{"formula": "otherwise H-covered Si(110)", "case": "band of the twist of SiH2 bonded to Ge and Si (mixed with the rock of SiH3 bonded to Si; one mode per cell) at the reacting site after the step Si2H6(g) → Si2H5* + H* (at two bonded surface atoms (bare Si and bare Ge)), 1.3 nm² cell", "xc": "DFT (PBEsol)", "remark": "not checked against measurements; the product may have lower forms", "IIR per cell (E ⊥ surface) [km/mol]": 0.9}
{"formula": "protolytic elimination of HCl from VOCl3 + HCOOH to form VO(HCOO)Cl2 in the gas phase", "xc": "transition-state theory with Eckart tunneling on r2SCAN-D4//ωB97X-D3(BJ)", "remark": "the same calculation in ωB97M-V missed its lab check on rates", "log10 of the high-pressure-limit rate constant (cm³ molecule⁻¹ s⁻¹) at 100 °C": -17.5, "log10 of the high-pressure-limit rate constant (cm³ molecule⁻¹ s⁻¹) at 200 °C": -16.8, "log10 of the high-pressure-limit rate constant (cm³ molecule⁻¹ s⁻¹) at 300 °C": -16.4, "log10 of the high-pressure-limit rate constant (cm³ molecule⁻¹ s⁻¹) at 400 °C": -16.1}
{"formula": "Nb substituting for one Si atom in the outermost atomic layer of Si-terminated IrSi(011)", "case": "axis convention b < a < c", "xc": "r2SCAN+rVV10 on rescaled rev-vdW-DF2 geometries", "remark": "the same calculation in rev-vdW-DF2 missed its lab check on pure metals; reference state: a whole plane shifted sideways, so it may depend on the slab's size", "E_segr from a like site at 4.5 Å depth to this site (negative if exothermic) [eV]": 0.13}
{"formula": "Ge(110) surface with each topmost Ge atom bonded to one H atom", "case": "etch step (*Ge)(*GeH)2GeH + HF(g) + H2O(g) → (*GeH)2GeHF + *GeH + H2O(g) (HF breaking the Ge-Ge back bond, with H2O as the proton's relay), 1.36 nm² surface cell", "xc": "transition-state theory on r2SCAN+rVV10", "remark": "this method missed its lab check on barriers", "log10 of the forward rate constant (s⁻¹) at 25 °C, starting from the adsorbed reactant": -17.7, "log10 of the forward rate constant (s⁻¹) at 250 °C, starting from the adsorbed reactant": -5.9, "log10 of the forward rate constant (s⁻¹) at 600 °C, starting from the adsorbed reactant": 0.3}
{"formula": "gaseous Ta(NMe2)3", "case": "name: tris(dimethylamido)tantalum", "xc": "G0W0@ωB97X-D3(BJ)//ωB97X-D3(BJ)", "remark": "not checked against measurements", "ionisation energy of occupied level 7, counted from the highest, degenerate levels grouped [eV]": 13.2, "ionisation energy of occupied level 8, counted from the highest, degenerate levels grouped [eV]": 13.9, "ionisation energy of occupied level 9, counted from the highest, degenerate levels grouped [eV]": 15.0, "ionisation energy of occupied level 10, counted from the highest, degenerate levels grouped [eV]": 15.3, "ionisation energy of occupied level 11, counted from the highest, degenerate levels grouped [eV]": 15.4, "ionisation energy of occupied level 12, counted from the highest, degenerate levels grouped [eV]": 15.5}
{"formula": "a-InZnO (In:Zn = 1:3)", "case": "O atom (bonded to 2 In and 2 Zn; 3.25 Å from the defect) at interstitial H (charge -1; as H on metal; nearest metals Zn at 1.6 Å, Zn at 1.7 Å, In at 3.0 Å, Zn at 3.0 Å and In at 3.1 Å)", "xc": "HSE06 on r2SCAN geometries", "remark": "such values missed their lab check; a learned potential made the glass; the structure isn't a minimum in HSE06; usually not the lowest form at this charge", "C_Q (e²qQ/h) of ¹⁷O [MHz]": 4.13}
{"formula": "SnS2 monolayer on a polar CuBiP2S6 monolayer", "case": "√3×√3 overlayer rotated by 30° on a 1×1 polar layer strained to match it, the polar layer's out-of-plane polarization pointing away from SnS2, which sits on the face lacking Cu", "xc": "rev-vdW-DF2", "remark": "not checked against measurements", "valence band edge Ev relative to the vacuum above the top surface [eV]": -6.497, "CBM vs. vacuum (top surface) [eV]": -5.435}
{"formula": "SiH2(NHtBu)2 adsorbed on hydroxylated rutile SnO2(110), with 4.7 terminal OH and 4.7 bridging OH per nm²", "case": "coverage 0.58 per nm², intact", "xc": "r2SCAN+rVV10", "remark": "at best metastable, as a reacted form is lower in r2SCAN+rVV10", "substrate deformation energy E_def,sub [eV]": 0.13, "E(adsorbate in adsorbed geometry) − E(relaxed free adsorbate) [eV]": 0.11, "interaction energy of adsorbate and substrate frozen in their adsorbed geometries [eV]": -1.16, "nonlocal correlation contribution to the adsorption energy (dispersion) [eV]": -0.59}